At the RPBE//rev-vdW-DF2 level, the SiHCl2–H bond-breaking step SiH2Cl2* → SiHCl2* + H* on Si-terminated Mo3Si(110) with 3.7 N(CH3)2 nm⁻² preadsorbed (1.35 nm² cell) (remark: the layer rearranges into a higher form than its reference, and a lower one may exist; the search may have missed a lower arrangement of the layer; the top lies below the separated reactants or products) shows an activation barrier from the adsorbed reactant of 0.44 eV, a reverse activation barrier from the separately adsorbed products of -0.13 eV, an energy of the transition state relative to the gas-phase reactant of 0.20 eV and an energy of the transition state less that on the clean surface, both relative to the gas of 0.82 eV.
According to a collision-limit estimate on PBE0-D3(BJ), the gas-phase reaction LaCp3 → LaCp2 + Cp (remark: not checked against measurements) has a log10 of an upper bound on the high-pressure rate constant in s⁻¹ (200 °C) of -23.1, a log10 of an upper bound on the high-pressure rate constant in s⁻¹ (300 °C) of -15.3 and a log10 of an upper bound on the high-pressure rate constant in s⁻¹ (400 °C) of -9.8.
According to PBEsol (partly with r2SCAN force constants) + T-matrix and Boltzmann transport, an As_In center in InP (charge +1, 1 unpaired electron, no free-carrier scattering, 1e20 defects/cm³) (remark: the same calculation in r2SCAN missed its lab check on dopants that give free carriers; the defect's scattering is probably a little low; leaves out scattering by the defect's spin or reorientation; from a small supercell, whose images affect the defect strongly) has a lattice thermal conductivity at 300 K (with only the defect's force-constant change) of 20.7 W/(m K).
At the harmonic transition-state theory on optB88-vdW//rev-vdW-DF2 level, CH3CH2OH* dissociation to CH3CHOH* and H* on the Mo(110) surface at a Cp precoverage of 2.3 nm⁻² (1.75 nm² cell) (remark: the same calculation in rev-vdW-DF2 missed its lab check on clean surfaces' barriers; any barrier to entering the layer is left out) shows a log10 of the reaction probability per collision from the gas (300 °C, if the layer doesn't block it) of -4.5.